Sb4Se3Te2S [No. 8] was studied in DFT (LDA) (remark: doubtful: it includes the strain energy of another functional's geometry), where its mixing energy relative to Sb4Se3Te3 and Sb4Se3S3 in the P-1 structure equals 7.883 meV per atom.